Computed values

r2SCAN+rVV10 run on C21H13NOS2 in P-1 finished: n-type DOS effective mass = 4.0 mₑ, CB effective density of states at 300 K = 2e+20 cm⁻³, energy offset of the second conduction band from the first = 0.26 eV, effective hole mass = 7.2 mₑ, hole DOS effective mass = 5.2 mₑ, N_v at 300 K = 3e+20 cm⁻³
r2SCAN+rVV10 run on AgRbS in Cmcm finished: n-type DOS effective mass = 0.89 mₑ, CB effective density of states at 300 K = 2.1e+19 cm⁻³, energy offset of the second conduction band from the first = 0.21 eV, effective hole mass = 1.2 mₑ, hole DOS effective mass = 1.3 mₑ, N_v at 300 K = 3.8e+19 cm⁻³
r²SCAN run on SrPuP2O8 in C2/m finished: n-type DOS effective mass = 20 mₑ, CB effective density of states at 300 K = 2.3e+21 cm⁻³, energy separation to the next conduction band of the same spin = 0.53 eV, energy of the opposite-spin conduction band minimum above the CBM = 0.92 eV, effective hole mass = 12 mₑ, hole DOS effective mass = 11 mₑ
r2SCAN+rVV10 run on Cs3Rb2AgCl6 in C2/m finished: n-type DOS effective mass = 0.45 mₑ, CB effective density of states at 300 K = 7.6e+18 cm⁻³, energy offset of the second conduction band from the first = 1.71 eV, hole DOS effective mass = 21 mₑ, N_v at 300 K = 2.3e+21 cm⁻³, energy separation ΔE to the next valence band = 0.19 eV
r²SCAN run on Bi2YbO4Cl in P4/mmm finished: n-type DOS effective mass = 15 mₑ, CB effective density of states at 300 K = 1.5e+21 cm⁻³, energy separation to the next conduction band of the same spin = 0.81 eV, effective hole mass = 5.6 mₑ, hole DOS effective mass = 7.3 mₑ, N_v at 300 K = 4.9e+20 cm⁻³
r2SCAN+rVV10 run on C18H21O6P in P1 finished: n-type DOS effective mass = 11 mₑ, CB effective density of states at 300 K = 9.5e+20 cm⁻³, energy offset of the second conduction band from the first = 0.07 eV, effective hole mass = 41 mₑ, hole DOS effective mass = 20 mₑ, N_v at 300 K = 2.2e+21 cm⁻³
r2SCAN+rVV10 run on TaCu2NaSe4 in P-42m finished: n-type DOS effective mass = 1.7 mₑ, CB effective density of states at 300 K = 5.6e+19 cm⁻³, energy offset of the second conduction band from the first = 0.64 eV, effective hole mass = 0.82 mₑ, hole DOS effective mass = 2.2 mₑ, N_v at 300 K = 8.1e+19 cm⁻³
r2SCAN+rVV10 run on C13H8ClNO4 in Cc finished: n-type DOS effective mass = 9.1 mₑ, CB effective density of states at 300 K = 6.9e+20 cm⁻³, energy offset of the second conduction band from the first = 0.01 eV, effective hole mass = 8.1 mₑ, hole DOS effective mass = 8.5 mₑ, N_v at 300 K = 6.2e+20 cm⁻³
r2SCAN+rVV10 run on ZnNa6Br6Cl2 in Fm-3m finished: n-type DOS effective mass = 0.45 mₑ, CB effective density of states at 300 K = 7.5e+18 cm⁻³, energy offset of the second conduction band from the first = 1.64 eV, effective hole mass = 3.6 mₑ, hole DOS effective mass = 11 mₑ, N_v at 300 K = 9e+20 cm⁻³
r²SCAN run on Ag5In2F12 in C2/m finished: n-type DOS effective mass = 12 mₑ, CB effective density of states at 300 K = 1.1e+21 cm⁻³, energy separation to the next conduction band of the same spin = 1.16 eV, energy of the opposite-spin conduction band minimum above the CBM = 1.14 eV, effective hole mass = 6.9 mₑ, hole DOS effective mass = 13 mₑ
r2SCAN+U run on TiMn3Ba4O12 in R-3m finished: n-type DOS effective mass = 27 mₑ, CB effective density of states at 300 K = 3.5e+21 cm⁻³, energy separation to the next conduction band of the same spin = 0.00 eV, effective hole mass = 2.8 mₑ, hole DOS effective mass = 2.5 mₑ, N_v at 300 K = 1e+20 cm⁻³
r2SCAN+rVV10 run on ZrBa2OSe3 in Immm finished: n-type DOS effective mass = 0.70 mₑ, CB effective density of states at 300 K = 1.5e+19 cm⁻³, energy offset of the second conduction band from the first = 0.57 eV, effective hole mass = 0.60 mₑ, hole DOS effective mass = 0.69 mₑ, N_v at 300 K = 1.4e+19 cm⁻³
r2SCAN+rVV10 run on BiAcOSe2 in P4/nmm finished: n-type DOS effective mass = 0.98 mₑ, CB effective density of states at 300 K = 2.4e+19 cm⁻³, energy offset of the second conduction band from the first = 0.00 eV, effective hole mass = 1.5 mₑ, hole DOS effective mass = 3.2 mₑ, N_v at 300 K = 1.4e+20 cm⁻³
r2SCAN+U run on Y2MgMnO6 in P21/c finished: n-type DOS effective mass = 3.2 mₑ, CB effective density of states at 300 K = 1.4e+20 cm⁻³, energy separation to the next conduction band of the same spin = 0.00 eV, energy of the opposite-spin conduction band minimum above the CBM = 0.68 eV, effective hole mass = 4.2 mₑ, hole DOS effective mass = 6.8 mₑ
r2SCAN+rVV10 run on C6H6N4O3Pb in P-1 finished: n-type DOS effective mass = 8.5 mₑ, CB effective density of states at 300 K = 6.2e+20 cm⁻³, energy offset of the second conduction band from the first = 0.35 eV, effective hole mass = 4.7 mₑ, hole DOS effective mass = 6.3 mₑ, N_v at 300 K = 4e+20 cm⁻³
r2SCAN+rVV10 run on GdErH2Br4 in P-6m2 finished: n-type DOS effective mass = 26 mₑ, CB effective density of states at 300 K = 3.2e+21 cm⁻³, energy separation to the next conduction band of the same spin = 0.00 eV, effective hole mass = 1.6 mₑ, hole DOS effective mass = 2.0 mₑ, N_v at 300 K = 7.3e+19 cm⁻³